| Compound | Symmetry | System | Functional | Remark | Result |
|---|---|---|---|---|---|
| amorphous InGaZnO4 of low density (5.24 g/cm³) | - | O atom (bonded to 2 Ga and 1 Zn; 2.81 Å from the defect) at an O vacancy (charge 0; the missing O was bonded to 1 Ga and 2 Zn; nearest metals Zn at 1.4 Å, Zn at 1.6 Å, Ga at 1.6 Å, Zn at 3.5 Å and Ga at 3.6 Å) | HSE06 on r2SCAN geometries | such values missed their lab check; a learned potential made the glass | ¹⁷O quadrupole coupling constant (C_Q) 5.38 MHz |
| 4H-SiC(000-1) with bilayer-height steps and H termination away from the reaction site | - | reaction C3H8(g) → CH(CH3)2* + H* (dissociative adsorption) at two neighbouring atoms of a step's edge (bare Si and bare Si), slab model with a 2.62 nm² lateral cell | HSE06-D3(BJ)//r2SCAN+rVV10 | not checked against measurements; a structure isn't fully relaxed; its electronic state is in doubt | adsorption energy before reaction, E(adsorbed) − E(separated) -0.39 eV; reaction energy from separated reactants to product -2.66 eV |
| amorphous SiO₂ surface with an OH density of 4.1 nm⁻² | - | reaction O-[C3H9Si]* + HfI4 → O-HfI3* + [C3H9Si]I at a full inhibitor layer of (dimethylamino)trimethylsilane (bound by SiMe3(NMe2) + H* → SiC3H9* + C2H7N; 2.8 per nm²), 1.45 nm² of surface per supercell | r2SCAN+rVV10 | one patch of a glass that a learned potential made; the slab has a lower form | atoms-in-molecules (AIM) charge of the reacting O atom at the transition state -1.54 e; atoms-in-molecules (AIM) charge of the reacting Si atom at the transition state 2.75 e; atoms-in-molecules (AIM) charge of the reacting Hf atom at the transition state 2.18 e; atoms-in-molecules (AIM) charge of the reacting I atom at the transition state -0.50 e |
| O-site N dopant in amorphous InGaZnO (In/Ga/Zn = 1/1/4) | - | on a host O site, original nearest neighbours Ga (1.84 Å), Ga (1.88 Å), Zn (2.02 Å) and Zn (2.25 Å) | HSE06 | a learned potential made the glass; not checked against measurements, and a related check on crystals missed; one site in one model; includes a lasting rearrangement of the glass | O-vacancy filling reaction energy vs. ½N₂ (q_empty = 0, q_filled = -1, EF at CBM, favorable below zero) 0.15 eV; O-vacancy filling reaction energy vs. ½N₂ (q_empty = +2, q_filled = -1, EF at CBM, favorable below zero) -0.11 eV |
| polar orthorhombic (Pca21) HfO₂ with Gd on 6.25% of the cation sites and compensating vacancies on 1.56% of the O sites | - | (001) epitaxial film, -2% biaxial strain, alloy modeled by one Hf₃₀Gd₂O₆₃ SQS | PBEsol | not checked against measurements | one third of the trace of the static dielectric tensor at fixed strain 21.2; static dielectric constant perpendicular to the film plane at constant strain 22.7; ε∞ (mean) 5.10; εa at fixed strain (static, long axis) 18.6; ε22(0), electronic plus ionic, at fixed strain 22.2; low-frequency dielectric constant along [001], the polar axis, at constant strain 22.7 |
| β-Si₃N₄(10-10) slab terminated by 4.5 NH₂ and 4.5 NH per square nanometer of surface | - | surface N atom (bonded to 2 H and Si, and to Hf of the adsorbate; donating an H bond to Cl, donating an H bond to N; level with the adsorbate-free surface's top heavy atom; one of 2 alike) beside intact adsorbed HfCl4, 0.76 nm⁻² coverage | r2SCAN+rVV10 | - | shortest N–H bond 1.02 angstrom; max. N-H bond distance 1.04 angstrom; bonded N–Si distance 1.77 angstrom; distance from surface N to the bonded Hf atom of the adsorbate 2.31 angstrom; H···N distance of the donated hydrogen bond 1.92 angstrom; H···Cl distance of the donated hydrogen bond 2.44 angstrom |
| cubic RuAl (ruthenium aluminide) | Pm-3m, #221 | freestanding 0.63-nm-thick (110)-oriented thin film, 3 monolayers | PBEsol + non-self-consistent spin-orbit coupling on rescaled r2SCAN geometries | - | N(EF) 0.901 states/(eV atom) |
| HCl/Ge(100) at a coverage of 6.3 HCl per nm², starting from the clean p(2×2) buckled-dimer surface | - | periodic surface cell, 1.28 nm² in area | r2SCAN+rVV10 | a rebuilt layer, which a real surface needn't reach; from a provisional projection | bond-averaged Cl-Ge ICOHP for added Cl atoms with Ge coordination number 1 -6.25 eV; mean ICOBI per Cl–Ge bond, added Cl with 1 Ge neighbours 0.88 |
| amorphous 10:1:1 indium-gallium-zinc oxide | - | In atom (bonded to 6 O; 2.82 Å from the defect) at interstitial H (charge -1; as H on metal; nearest metals In at 1.8 Å, In at 2.1 Å, In at 2.8 Å, In at 2.8 Å and In at 2.8 Å) | HSE06 on r2SCAN geometries | such values missed their lab check, which had only other elements; a learned potential made the glass; usually not the lowest form at this charge | QCC C_Q for In-115 132 MHz |
| gaseous HfMeF3 | - | name: trifluoro(methyl)hafnium | ωB97M-V//ωB97X-D3(BJ) | not checked against measurements | vertical ionization energy 11.02 eV; adiabatic ionization energy 10.04 eV; electron affinity E(optimized neutral) − E(optimized anion) 0.07 eV; first VDE of the corresponding monoanion 1.48 eV |
| polar orthorhombic (Pca21) HfO2 with La on 3.12% of the cation sites and Ta on 3.12% of the cation sites | - | stress-free, one quasi-random Hf30LaTaO64 cell, uniform polarization reversal with oxygen crossing the cation planes, through Pbcm | r2SCAN | not checked against measurements | ferroelectric switching barrier 173.6 meV per formula unit; ΔE(reversed − initial), same dopant site occupancy 0.5 meV per formula unit; half of the polarisation reversal 2P_s along the c-axis 69.5 μC/cm2 |
| one Pt atom on substrate-free graphene with a V6 hole (one C6 ring removed) and one F attached to each of its 6 rim atoms | - | adsorbed state, relaxed | r2SCAN+rVV10 | this method missed its lab check | normal distance to the central plane of the 2D layer 1.94 angstrom |
| elementary step SiCl₂OCH(CH₂N(CH₃)₂)(CH₃)* → dmap* + SiCl₂* on NiSi(111) with Ni/Si termination | - | dmap: 1-dimethylamino-2-propoxide | harmonic transition-state theory on rev-vdW-DF2 | this method missed its lab check on barriers | log10 of the forward rate coefficient in s⁻¹ at 200 °C 7.8; log10 of the forward rate coefficient in s⁻¹ at 300 °C 8.6; log10 of the forward rate coefficient in s⁻¹ at 400 °C 9.2; log10(k_rev/s⁻¹) at 300 °C, per site at unit coverages 5.9 |
| diamond cubic Si | Fd-3m | B on Si's site next to S on Si's site, charge 0, spin 1/2, about C3v symmetry, nucleus: S with 3 Si at 2.32 to 2.33 Å, part of the defect, 3.06 Å from the atom with the most spin | HSE06 | probably depends on the cell's size; the isotropic part lacks core polarization | sulfur-33 hyperfine interaction principal value closest to zero 143 MHz; sulfur-33 hyperfine interaction principal value of second-largest magnitude 145 MHz; ³³S A-tensor eigenvalue with the largest absolute value 145 MHz |
| amorphous SiO2 with one OH group to six Si (modelled as Si36O75H6) | - | one CH4 molecule, at one cell's bottleneck, centred 0.54 Å from the nearest atom of the undisturbed glass, closest contact H to O 2.27 Å | rev-vdW-DF2 on r2SCAN+rVV10 geometries | not checked against measurements; the glass is a bond-switching model | permeation barrier (highest point on the lowest-barrier path through the glass, relative to the free gas) 0.90 eV; Ea for diffusion (highest transition state on the easiest route through the glass vs. the most stable site) 1.08 eV |
| dissociative electron attachment to gas-phase CHF₂Cl yielding Cl⁻ and CHF₂ | - | - | PBE0-D3(BJ)//ωB97X-D3(BJ) | not checked against measurements | thermochemical onset at 0 K 0.09 eV |
| single hydrogen atom at an oxygen vacancy site in amorphous In-Ga-Zn oxide, cation ratio In:Ga:Zn = 2:3:1 | - | defect charge +1, H bridging Ga and In at 1.60 and 2.31 Å respectively, H to nearest O 2.58 Å | r2SCAN | a learned potential made the glass; this method's wavenumbers just missed their lab check | wavenumber of the stiffest harmonic H mode 1708 1/cm; H Bader charge -0.46 e |
| a 2-atom Ru cluster on monolayer MoS2 | - | lowest form found, unreacted with the surface | rev-vdW-DF2 | the same calculation in r2SCAN+rVV10 missed its lab check; a much lower form may have been missed; rests on an intact structure that is metastable against reacting with the surface | −E_form per atom of the adsorbed cluster, relative to isolated adatoms (positive = stable) 0.56 eV; energy to remove one atom from the cluster as an isolated adatom 1.12 eV; energy per atom relative to the bulk metal 3.41 eV; average energy per atom needed to remove all atoms of the cluster from the surface to vacuum as free atoms 3.75 eV |
| gas-phase formation of Al(SiH₃)Cl₂ and SiH₃Cl from AlCl₃ and Si₂H₆ by silylation | - | - | CCSD(T)//ωB97X-D3(BJ) | not checked against measurements; part of the path wasn't followed, so the barrier may be higher | activation enthalpy at 298 K relative to the separated reactants on the singlet surface 124.0 kJ/mol |
| gaseous CI | - | name: iodomethylidyne radical | r2SCAN-D4//ωB97X-D3(BJ) | not checked against measurements | vertical ionization energy 8.79 eV; VEA 1.60 eV; electron affinity E(optimized neutral) − E(optimized anion) 1.87 eV; first VDE of the corresponding monoanion 2.08 eV |
| m-HfO₂ (P21/c) with Ce on 6.25% of cation sites, layered dopant ordering in contiguous cation planes normal to the polar-phase c axis | - | fully relaxed Hf₃₀Ce₂O₆₄ supercell | LDA | - | one third of the trace of the static dielectric tensor at fixed strain 18.3; smallest principal component of the clamped static dielectric tensor 15.1; intermediate principal static κ at fixed strain 19.0; greatest principal value of the static relative permittivity tensor at zero strain change 20.9 |
| rearranged form of fluorinated β-Ga2O3(010), with terminal F and bridging F, after replacing 1.5 O per nm² by 2 F each | - | removal of one surface atom as GaF3(g), periodic surface cell, 1.37 nm² in area | r2SCAN+rVV10 | not checked against measurements; an upper bound | E_rem, lowest value among the sites found, any ligands sourced from the surface 3.30 eV |
| monoclinic HfO₂(010) sandwiched between TiN(001) electrodes with an excess of 3.7 O atoms/nm² | - | O atom (bonded to 3 Hf at 2.02 to 2.16 Å; 2.7 Å from the defect's centre; 4.4 Å into the monoclinic HfO2(010) from the electrode's outer plane) at C on O's site (2.2 Å into the monoclinic HfO2(010) from the electrode's outer plane) in a stack | LAK ΔSCF on r2SCAN geometries | atoms' shifts narrowly missed their lab check; one small model of the interface; the oxide's binding energies are probably too high | O 1s binding energy relative to the Fermi level, calibrated to one measured line 530.23 eV |
| amorphous Al₂O₃ surface with an OH density of 7.2 nm⁻² | - | reaction C8H17S* + H* → OctSH at a full inhibitor layer of 1-octanethiol (bound by OctSH + OH* → C8H17S* + H2O; 4.5 per nm²), 1.11 nm² of surface per supercell | transition-state theory on ωB97M-V//r2SCAN+rVV10 | r2SCAN+rVV10 missed its lab check on layers' densities and losses; one patch of a glass that a learned potential made; the loss may only thin the layer; the saddle may be that of another motion; the slab has a lower form | base-10 logarithm of the per-site net rate in s⁻¹ at 150 °C, assuming no competing reactions -1.2; base-10 logarithm of the per-site net rate in s⁻¹ at 250 °C, assuming no competing reactions 2.6; base-10 logarithm of the per-site net rate in s⁻¹ at 350 °C, assuming no competing reactions 4.5; base-10 logarithm of the per-site net rate in s⁻¹ at 450 °C, assuming no competing reactions 5.8 |